Simulation summary

r2SCAN predicts that GaAl$_{3}$O$_{6}$ [R$\bar{3}$] has a rms displacement at 298 K (Ga, c) of 0.055 Å, a rms displacement at 298 K (Ga, perpendicular to c) of 0.053 Å, a rms displacement at 298 K (Al, c) of 0.056 Å, a rms displacement at 298 K (Al, perpendicular to c) of 0.054 Å, a rms displacement at 298 K (O, c) of 0.061 Å and a rms displacement at 298 K (O, perpendicular to c) of 0.058 Å.

r2SCAN gives Mg$_{5}$Se$_{4}$S [Immm] a rms displacement at 298 K (S, a) of 0.087 Å, a rms displacement at 298 K (S, b) of 0.093 Å and a rms displacement at 298 K (S, c) of 0.086 Å.

r2SCAN gives HoAsS [Pnma] a rms displacement at 298 K (Ho, a) of 0.077 Å, a rms displacement at 298 K (Ho, b) of 0.070 Å, a rms displacement at 298 K (Ho, c) of 0.071 Å, a rms displacement at 298 K (As, a) of 0.080 Å, a rms displacement at 298 K (As, b) of 0.077 Å and a rms displacement at 298 K (As, c) of 0.076 Å.

r2SCAN predicts that PrPtAl [Pnma] has a rms displacement at 298 K (Pr, a) of 0.089 Å, a rms displacement at 298 K (Pr, b) of 0.089 Å, a rms displacement at 298 K (Pr, c) of 0.090 Å, a rms displacement at 298 K (Pt, a) of 0.089 Å, a rms displacement at 298 K (Pt, b) of 0.083 Å and a rms displacement at 298 K (Pt, c) of 0.094 Å.

r2SCAN gives ErScS$_{3}$ [Pnma] a rms displacement at 298 K (S, a) of 0.086 Å, a rms displacement at 298 K (S, b) of 0.107 Å and a rms displacement at 298 K (S, c) of 0.095 Å.

r2SCAN gives Zr$_{5}$AgSn$_{3}$ [P6$_{3}$/mcm] a rms displacement at 298 K (Zr, c) of 0.090 Å, a rms displacement at 298 K (Zr, perpendicular to c) of 0.088 Å, a rms displacement at 298 K (Ag, c) of 0.110 Å, a rms displacement at 298 K (Ag, perpendicular to c) of 0.141 Å, a rms displacement at 298 K (Sn, c) of 0.088 Å and a rms displacement at 298 K (Sn, perpendicular to c) of 0.083 Å.

r2SCAN predicts that Sm$_{3}$SbO$_{7}$ [Cmcm] has a rms displacement at 298 K (Sm, a) of 0.096 Å, a rms displacement at 298 K (Sm, b) of 0.067 Å, a rms displacement at 298 K (Sm, c) of 0.064 Å, a rms displacement at 298 K (Sb, a) of 0.054 Å, a rms displacement at 298 K (Sb, b) of 0.051 Å and a rms displacement at 298 K (Sb, c) of 0.049 Å.

r2SCAN+rVV10 gives CsErCdTe$_{3}$ [Cmcm] a rms displacement at 298 K (Cs, a) of 0.150 Å, a rms displacement at 298 K (Cs, b) of 0.144 Å, a rms displacement at 298 K (Cs, c) of 0.182 Å, a rms displacement at 298 K (Er, a) of 0.103 Å, a rms displacement at 298 K (Er, b) of 0.133 Å and a rms displacement at 298 K (Er, c) of 0.106 Å.

r2SCAN+rVV10 predicts that Cs6K3GaSb4 [P63/mmc] has a rms displacement at 298 K (Cs, c) of 0.181 Å, a rms displacement at 298 K (Cs, perpendicular to c) of 0.171 Å, a rms displacement at 298 K (K, c) of 0.164 Å, a rms displacement at 298 K (K, perpendicular to c) of 0.174 Å, a rms displacement at 298 K (Ga, c) of 0.131 Å and a rms displacement at 298 K (Ga, perpendicular to c) of 0.132 Å.

r2SCAN gives scandium carbodiimide [R$\bar{3}$c] a rms displacement at 298 K (Sc, c) of 0.071 Å, a rms displacement at 298 K (Sc, perpendicular to c) of 0.089 Å, a rms displacement at 298 K (C, c) of 0.077 Å, a rms displacement at 298 K (C, perpendicular to c) of 0.101 Å, a rms displacement at 298 K (N, c) of 0.082 Å and a rms displacement at 298 K (N, perpendicular to c) of 0.119 Å.

r2SCAN+rVV10 predicts that β-cuprous tetrachloroaluminate has a rms displacement at 298 K (Cl, a) of 0.168 Å, a rms displacement at 298 K (Cl, b) of 0.170 Å and a rms displacement at 298 K (Cl, c) of 0.158 Å.

r2SCAN gives SmZn$_{12}$ [I4/mmm] a rms displacement at 298 K (Sm, c) of 0.079 Å, a rms displacement at 298 K (Sm, perpendicular to c) of 0.069 Å, a rms displacement at 298 K (Zn, c) of 0.117 Å and a rms displacement at 298 K (Zn, perpendicular to c) of 0.096 Å.